O interstitial in amorphous In-Zn-O (In:Zn = 5:1), site hosting a peroxide (O–O) dimer at q = 0, O neighbours In at 2.19, 2.20, 2.64 Å and O neighbours In at 2.13, 2.29 Å, n-type limit with E$_{F}$ at the CBM, O chemical potential from ½O$_{2}$; HSE06 (relaxed in HSE06) (remark: a learned potential made the glass; not checked against measurements, and a related check on crystals missed; one site in one model; a lower form of another sort isn't counted); E$_{f}$ (q = -1): 0.57 eV
adsorbed Hf(CH$_{2}$)(CH$_{3}$) on the silicon-terminated (210) surface of HfSi (indexed with b < c < a); rev-vdW-DF2 (remark: this method missed its lab check); formation energy E$_{f}$ with respect to solid hafnium and gaseous CH$_{4}$ and H$_{2}$: 1.05 eV
O vacancy close to the Si(001)/HfSiO$_{4}$ interface, 0.8 Å into the amorphous HfSiO4 from interface 1, the upper (001) face of Si against HfSiO4, at a site bonded to 2 Si, Fermi level at the VBM of Si, against O2 molecules; r2SCAN meta-GGA (remark: one site in one model; a nearby site is lower; a lower state of another sort isn't counted; a lower structure may be missing; not checked against measurements); E$_{f}$ (q = +2): 6.44 eV
CHCCHC adsorbed on the Al/Ru-terminated RuAl(110) surface; rev-vdW-DF2 (remark: this method missed its lab check); formation energy ΔE$_{f}$ with respect to gaseous CH$_{4}$ and H$_{2}$: 4.58 eV
missing Al atom near the interface of an Al$_{2}$O$_{3}$ film on Al$_{0.25}$Ga$_{0.75}$N(0001), 0.8 Å into the Al0.25Ga0.75N from interface 1, the Ga face, (0001), of Al0.25Ga0.75N against Al2O3, at a site bonded to 3 N + 1 O, Fermi level at the VBM of Al0.25Ga0.75N, against fcc Al; r2SCAN meta-GGA (remark: one site in one model; a broken-symmetry spin state; not checked against measurements); E$_{f}$ (q = 0): 9.46 eV
interstitial Ag near the interface of amorphous HfO2 on amorphous InGaZn4O7, 3.7 Å into the amorphous InGaZn4O7 from interface 2, bonded to 4 O at charge +5, bonded to 3 O + 3 Zn at charge +1, Fermi level at the VBM of amorphous InGaZn4O7, against fcc Ag; r2SCAN meta-GGA (remark: one site in one model; not checked against measurements); E$_{f}$ (q = +1): -0.52 eV
Ge vacancy near the SiO$_{2}$/Si$_{0.75}$Ge$_{0.25}$(110) interface (Si$_{0.75}$Ge$_{0.25}$ strained to Si), interface 2, 6.5 Å into the Si$_{0.75}$Ge$_{0.25}$, site coordinated by 1 Ge and 3 Si, Fermi level at the valence-band maximum of Si$_{0.75}$Ge$_{0.25}$, relative to Ge; HISS (remark: one site in one model; includes a wider rearrangement of the stack; not checked against measurements); E$_{f}$ (q = 0): 3.89 eV; E$_{f}$ (q = -1): 4.59 eV; E$_{f}$ (q = -2): 5.71 eV
near-interfacial V_Si center in a HfO$_{2}$-on-Si(001) stack, 0.3 Å into the Si from interface 2, the lower (001) face of Si against HfO2, at a site bonded to 2 O + 2 Si, Fermi level at the VBM of Si, against Si; HISS (remark: one site in one model; includes a wider rearrangement of the stack; not checked against measurements); E$_{f}$ (q = +2): 0.77 eV; E$_{f}$ (q = 0): 1.37 eV; E$_{f}$ (q = -1): 2.96 eV
F interstitial in amorphous Ga-Zn-O (Ga:Zn = 1:2), site where it relaxes to a fluoride ion in the -1 charge state, d(F–Ga) = 1.96 Å, d(F–Zn) = 2.05, 2.42 Å, E$_{F}$ = E$_{C}$, μ_F = ½E(F$_{2}$); DD-PBE0 (remark: a learned potential made the glass; not checked against measurements; one site in one model); E$_{f}$ (q = -1): -3.80 eV
OOH adsorbed on the (110) face of molybdenum with an existing adlayer of 2.3 EtCp/nm², cell cross-section 1.75 nm^2; RPBE//rev-vdW-DF2 (remark: the same calculation in rev-vdW-DF2 missed its lab check on clean surfaces; includes a transfer of charge that depends on the cell, and is probably overstated; an adsorbed state may be short-lived; only a state on top of the layer, and a chemisorbed one may have been missed); formation energy ΔE$_{f}$ with respect to gaseous H$_{2}$O and H$_{2}$: 4.67 eV
oxygen interstitial close to the amorphous ZrO$_{2}$/amorphous Al$_{2}$O$_{3}$ interface, 2.7 Å into the amorphous Al2O3 from interface 1, bonded to 1 Al + 1 O at charge +2, bonded to 2 Al + 1 Zr at charge -2, Fermi level at the VBM of amorphous ZrO2, against O2 molecules; HSE06 hybrid DFT (remark: one site in one model; its depth differs with its charge; not checked against measurements); E$_{f}$ (q = -2): 4.58 eV
interstitial oxygen close to the interface of a-Al$_{2}$O$_{3}$ on 1L MoS$_{2}$, 0.2 Å into the monolayer MoS2 from interface 1, bonded to 1 S at charge 0, bonded to 1 Al + 1 S at charge -2, Fermi level at the VBM of monolayer MoS2, against O2 molecules; r²SCAN+rVV10 (remark: one site in one model; includes a wider rearrangement of the stack; not converged with the cell's size; not checked against measurements); E$_{f}$ (q = 0): -0.64 eV; E$_{f}$ (q = -1): 1.22 eV; E$_{f}$ (q = -2): 3.06 eV